Compound; Case; Theory; Remark; Quadrupole coupling C_Q of ¹⁷O [MHz]
amorphous InGaZnO4; O atom (bonded to 2 In and 2 Zn at 2.00 to 2.18 Å), defect-free, quenched sample 7; r2SCAN with semicore states; "such values missed their lab check; a learned potential made the glass; the sign means little, as η is near 1"; 3.47